DFT results

K$_{4}$TiSe$_{4}$ (I$\bar{4}$) by GGA-PBE => theoretical energy band gap 1.98 eV
AgAlSiTe$_{4}$ (I$\bar{4}$) by r²SCAN => theoretical energy band gap 0.84 eV
Ba$_{3}$Sc$_{2}$O$_{5}$Cl$_{2}$ (I4/mmm) by r²SCAN0 => theoretical energy band gap 6.24 eV
Lu$_{6}$NiIn$_{2}$ (Immm) by r²SCAN => theoretical energy band gap 0.00 eV